Simulation summary

Calculations on AlH3(NMe3) adsorbed on α-cristobalite SiO2(101) with 4.9 single silanols per nm² (adsorbed without dissociation, 0.61/nm²) with ωB97M-V//r2SCAN+rVV10 (remark: the same calculation in r2SCAN+rVV10 missed its lab check) yield an adsorption energy E<sub>ads</sub> (negative = exothermic) of -0.84 eV.